Simulation summary

Crystal  Symmetry  System  Theory  Remark  Result
WOClF3···SiH2ClF product complex formed by gas-phase ligand exchange between WOF4 and SiH2Cl2  -  singlet  ωB97X-D3(BJ)  -  entropy minus the summed entropies of the isolated reactants, all at 1 bar and 298 K -146.3 J/(mol K); Hirshfeld partial charge summed over the first reactant's atoms -0.09 e
isolated system of one neutral helium atom and one neutral tellurium atom  -  lowest electronic state found, head-on collision, by centre-of-mass energy  scalar-relativistic r2SCAN  not checked against measurements  distance of closest approach r_0 at E = 1000 eV 0.2873 Å; distance of closest approach r_0 at E = 3000 eV 0.1642 Å
gas-phase dipolar dissociation e⁻ + Si(OH) → Si⁺ + OH⁻ + e⁻  -  -  B2GP-PLYP-D3(BJ)//ωB97X-D3(BJ)  not checked against measurements  E_th (thermochemical, 0 K) 11.28 eV
a-Al2O3 with an OH site density of 7.2 sites/nm²  -  reaction MoOF4 → MoOF3* + F* at a full inhibitor layer of bis(dimethylamino)dimethylsilane (bound by SiMe2(NMe2)2 + H* → SiC4H12N* + C2H7N; 1.8 per nm²), 1.11 nm² cell, gas at 10 Pa  transition-state theory on optB88-vdW//r2SCAN+rVV10  not checked against measurements; from a constrained structure, not a true saddle; one patch of a glass that a learned potential made; the product can fall back, so it assumes a further step that takes 1 s; the slab has a lower form; the top may be a constrained point on the way into the layer; with estimated vibrations  log10(net TOF / s⁻¹) at 250 °C, without competing reactions -1.5; log10(net TOF / s⁻¹) at 400 °C, without competing reactions -4.2; log10(net TOF / s⁻¹) at 550 °C, without competing reactions -6.0
Ga6 Y1  P4/nbm, tetragonal  r2SCAN structure  DFT (r2SCAN)  -  product of bulk resistivity and electron mean free path for current along a, with constant mean free path 20.6 ×10⁻¹⁶ Ω m²; ρλ along the c axis at constant λ 52.4 ×10⁻¹⁶ Ω m²; ρλ (constant λ, from direction-averaged σ) 25.8 ×10⁻¹⁶ Ω m²
an extra Ru atom in amorphous Ni50Ta50  -  relaxed from the largest voids, mean over sites  PBEsol on r2SCAN geometries  not checked against measurements; a learned potential made the glass  heat of solution relative to bulk Ru 0.28 eV; insertion energy at the transition state of the easiest hop, with respect to bulk Ru 1.66 eV
amorphous Ga-Zn oxide (Ga:Zn = 2:1)  -  Ga atom (bonded to 4 O; 3.31 Å from the defect) at an O vacancy holding one H (charge +1; as H on metal; the missing O was bonded to 2 Ga and 1 Zn; nearest metals Ga at 1.8 Å, Zn at 2.2 Å, Ga at 2.8 Å, Ga at 3.1 Å and Ga at 3.3 Å)  DFT (r2SCAN)  such values missed their lab check; a learned potential made the glass  ⁷¹Ga quadrupole coupling constant (C_Q) -15.9 MHz; EFG asymmetry parameter η 0.29
an O vacancy near the interface of amorphous SiO2 on amorphous InGaZnO4  -  5.4 Å into the amorphous InGaZnO4 from interface 1, at a site bonded to 2 Ga + 1 In + 1 Zn  hybrid DFT (HSE06)  one site in one model; one charge is only metastable; the glass itself may hold the carrier; not converged with the cell's size; a lower structure may be missing; this method missed its lab check  thermodynamic charge-state transition energy (+2/0) measured from the valence band top of amorphous InGaZnO4 3.17 eV; thermodynamic transition level (+2/0), energy below the conduction band minimum of amorphous InGaZnO4 -0.54 eV; thermodynamic charge-state transition energy (+2/0) measured from the valence band top of amorphous SiO2 3.53 eV; thermodynamic transition level (+2/0), energy below the conduction band minimum of amorphous SiO2 3.94 eV
gas-phase dissociative electron attachment e⁻ + ZnCl2(PMe3) → ZnCl(PMe3) + Cl⁻  -  -  B2GP-PLYP-D3(BJ)//ωB97X-D3(BJ)  not checked against measurements  E_th (thermochemical, 0 K) 1.14 eV
Pca2₁ HfO2  -  (101) film at +1% biaxial strain, uniform polarization reversal with oxygen crossing the cation planes, through Pbcm  DFT (PBEsol)  not checked against measurements  ferroelectric switching barrier 187.7 meV per formula unit; spontaneous polarization P_s (half the switched charge along c) 68.8 μC cm⁻²
Au cluster of 2 atoms on the Si(111) surface, each top Si site bearing a single CH3  -  lowest form found, unreacted with the surface  DFT (PBEsol)  the same calculation in r2SCAN+rVV10 missed its lab check; may include a change of the surface itself  E_b = [n E_adatom/slab − E_cluster/slab − (n − 1) E_slab]/n 1.22 eV; single-atom removal energy, referenced to an isolated adatom on the surface 2.44 eV; formation energy per atom relative to the bulk metal 2.04 eV; cohesive energy per atom of the adsorbed cluster, including its bonding to the surface, vs. free atoms (positive = bound) 1.70 eV
TiO2 (anatase)  -  (112) film at -3% biaxial strain, space group C2/c, the ideal anatase cell's axes a ≤ b  r2SCAN+rVV10  this method missed its lab check; r2SCAN+rVV10 missed a lab check of how strain shifts anatase's soft mode  ω_soft (E ∥ a) 240 cm⁻¹; wavenumber of the soft transverse optical phonon polarised along b 240 cm⁻¹; soft-mode frequency along the c axis 357 cm⁻¹; relative weight of the soft mode in the phonon part of the permittivity (E ∥ a) 0.47; soft-mode fraction of the ionic dielectric tensor component ε_ion,bb 0.47; relative contribution of the soft mode to the lattice dielectric constant along c 0.93